Calculated properties

| Crystal | Case | Theory | Remark | Result |
|---|---|---|---|---|
| amorphous indium gallium zinc oxide with an atomic ratio of In:Ga:Zn = 2:1:1 | O atom (bonded to 2 In, 1 Ga and 1 Zn at 1.88 to 2.17 Å), defect-free, quenched sample 1 | r2SCAN with semicore states | such values missed their lab check; a learned potential made the glass | ¹⁷O C_Q -3.56 MHz |
| vacuum-separated Hf₀.₅Zr₀.₅O₂ (001) slab containing 6 cation planes and constructed from the tetragonal structure (space group P42/nmc) | indexed on a 3.6 × 3.6 × 5.2 Å cell, Hf and Zr in alternate planes, with 2 H2O taken up on each face per 26 Å² cell | HSE06 on r2SCAN+rVV10 geometries | not checked against measurements; it may have no barrier to the lower form; sensitive to the arrangement of H; only metastable; the k-mesh can miss a band edge | ionization energy averaged over both surfaces 7.25 eV; mean of the top- and bottom-surface EAs 1.37 eV; calculated electronic band gap (counting any surface states) 5.89 eV |
| an O vacancy near the interface of HfO2/SiO2 on Si(001) | 1.3 Å into the amorphous SiO2 from interface 4, the lower (001) face of Si against SiO2, at a site bonded to 2 Si | HISS | one site in one model; the same calculation in HSE06 missed its lab check | disproportionation energy U_eff for 2 D^q → D^(q+1) + D^(q−1), q = +1 -1.03 eV |
| reaction AlH3(N(CH3)3)* → AlH3* + N(CH3)3* on Al/Ni-terminated NiAl(110) precovered with 4.3 CO per nm² | 0.94 nm² cell | rev-vdW-DF2 | this method missed its lab check on clean surfaces' barriers | activation energy from the adsorbed reactant 0.91 eV; transition-state energy relative to the gas-phase reactant -1.16 eV |
| reaction Mo(PhMe)2* + O* → Mo(PhMe)* + cyclo[C(CH3)(O)CHCHCHCHCH]* on Mo(110) | - | harmonic transition-state theory on RPBE//rev-vdW-DF2 | the path may rise further; only an estimate, as no saddle converged | log10 of the forward rate constant in s⁻¹ at 200 °C, per site at unit coverages 1.1; log10 of the forward rate constant in s⁻¹ at 300 °C, per site at unit coverages 2.9; log10 of the forward rate constant in s⁻¹ at 400 °C, per site at unit coverages 4.2; 300 °C reverse rate constant per site at unit coverages, log10(k/s⁻¹) -0.1 |
| amorphous InGaZnO4 of low density (5.53 g/cm³) | Zn atom (bonded to 4 O; 3.75 Å from the defect) at an O vacancy holding one H (charge -1; as H on metal; the missing O was bonded to 2 In and 1 Ga; nearest metals In at 1.9 Å, Ga at 1.9 Å, In at 2.1 Å, Zn at 3.9 Å and Zn at 3.9 Å) | r2SCAN | not checked against measurements; a learned potential made the glass; metals trap two of the electrons, and in HSE06 such forms are almost never as stable as charge +1; without the cell's charged background, about 0.2 eV higher per unit of positive charge; with the core hole its sign may differ | initial-state contribution to the Zn 1s binding energy shift from the average over Zn atoms in the defect-free film 0.11 eV; Zn 1s BE shift (initial state only, same atom, defective minus pristine) -0.03 eV |
| an isolated pair of neutral Kr and Tc atoms | lowest electronic state found, classical scattering by the repulsive part of the potential, by centre-of-mass energy | scalar-relativistic ωB97M-V | not checked against measurements | MTCS at 100 eV 4.80 Å²; MTCS at 300 eV 3.03 Å²; MTCS at 1000 eV 1.63 Å²; MTCS at 3000 eV 0.849 Å² |
| gaseous ZrCpBr | name: bromo(cyclopentadienyl)zirconium | ωB97X-D3(BJ) | - | zero point energy (ZPE) 2.299 eV |